Simulation summary

According to hybrid DFT (HSE06), TaPd2Cu (100) [I4/mmm, #139] (7.7 Å thick layer) (remark: doubtful: it includes the strain energy of another functional's geometry) has a surface energy of 2.20 J m⁻².